Simulation summary

When Cd2MgS2Te (Imm2) is calculated with DFT (r2SCAN) (remark: without LO-TO splitting), the highest phonon wavenumber at q = 0 (without LO–TO splitting) is 319 1/cm.